* AgAuZnSiS4 in I-4, -1% biaxial strain parallel to (001): B1WC calculated minimum vertical band gap 1.924 eV
* CdIn2GeAs4 in I-42m: MACE-MPA-0 (machine-learned potential) lowest zone-centre optic mode frequency (negative when imaginary) 46.18 cm^-1
* Ag2CuInS4 in Ama2: PET-OMat-S (machine-learned potential) E_f -0.21 eV/atom
* lead carbonate in Pmmn: revPBE0 calculated energy gap 5.65 eV; vs expt.: PbCO3 (Pnma): band gap = 4.4 eV
* ScFeCo in Imma: mBEEF total magnetic moment per atom 1.01 μ_B/atom
* PbCdS2 in P3m1: r²SCAN E_f -0.59 eV/atom
* ScIn2BN4 in R3m: HSE electron effective mass m* 0.17 m₀
* C8H4Cr2Se8P2 in Cmce: HSE calculated minimum vertical band gap 1.488 eV, harmonic mean of the directional hole effective masses 0.774 m₀
* PbGe9 in I-4m2: GGA-PBEsol average volume per atom 24.4 A^3/atom
* ZrTiSi2 in Pmm2, at 9 GPa: r²SCAN first-shell Ti bond distance (max.) 3.037 Å, relative volume variation -7.749 %
* NaLiRaSnSe4 in I-4: mTASK median of the energy distribution of optical transitions 7.633 eV
* GdFe6Ge6 in Cmcm: PBE+U E_f -0.26 eV/atom
* CuAgSb2Se4 in Pmn21: GGA-PBEsol E_f -0.17 eV/atom
* La2Ni3ZnSb4 in P-4m2: SOGGA E_f -0.69 eV/atom
* Cu2Co2Al7 in C2/m: GGA-PBEsol calculated energy gap 0.00 eV
* tantalum phosphide in I41md, uniaxial strain ∥ [001]: +2%, transverse dimensions constant: Hartree-Fock+SOC energy difference ΔE with respect to the unstrained lattice 8.000 meV/atom, uniaxial tensile stress (negative in compression) 8.861 GPa
* PtFePdNi in P2/m: r²SCAN lowest zone-centre optic mode frequency (negative when imaginary) 73.31 cm^-1
* Co2NiPt2 in R3m: EAM (force field) lowest zone-centre optic mode frequency (negative when imaginary) 118.1 cm^-1
* RhIn2 in Pnma: PET-OMat-S (machine-learned potential) (remark: doubtful: it relaxed to a cell whose proportions differ from the given one's by over 8%) compression modulus 83 GPa
* BaPt3Cu2 in P6/mmm: TM E_f -0.42 eV/atom
* AlBNAs in P3m1: r2SCAN+rVV10 density of electronic states g(E) within roughly 0.4 eV on either side of the Fermi level 0.165 states/eV per atom
* Al4Se4TeS in Pmm2, -1.5% biaxial strain parallel to (100): HSE calculated energy gap 3.24 eV
* Mg2ZnHgSe4 in Cm: HSE average volume per atom 26.2 A^3/atom
* CdAt2 in R-3m: DFT-LDA average volume per atom 37.1 A^3/atom
* Ga3AlNSb3 in Pmm2: GGA-PBEsol E_f -0.01 eV/atom
* HfW3O8 in C222: r²SCAN density 10.42 g cm⁻³, avg. NN distance r_NN 1.986 Å, cell parameter a 5.651 Å, b lattice parameter 8.549 Å, c-axis lattice parameter 5.662 Å, mean distance d_avg of the 6 nearest atoms from the W site 2.033 Å
* Zr6FeCd5 in Immm, at the lattice parameters of Zr6FeZn5: PBEsol+DMFT calculated energy gap 0.00 eV
* TiV2CN2 in I4/mmm: GGA-PBEsol compression modulus 315 GPa
* Ni9ZnBi2 in P4/mmm: vdW-DF2 E_f 0.21 eV/atom
* ZrVMoN3 in I4mm, at the lattice parameters of ZrTiMoN3: SCAN (remark: doubtful: the cells may be in different spin or electronic states, so their differences needn't come from the stated change) total magnetic moment per atom 0.14 μ_B/atom
* Rb2PuO2Cl4 in C2/m: r2SCANh total magnetic moment per atom 0.22 μ_B/atom
* NbCr2Se5S in Cm, +1% strain applied along the [010] axis: TM density of electronic states g(E) within roughly 0.2 eV on either side of the Fermi level 0.359 states/eV per atom, electron spin polarization in an energy window around E_F 39.36 %, maximum local spin moment 2.657 μ_B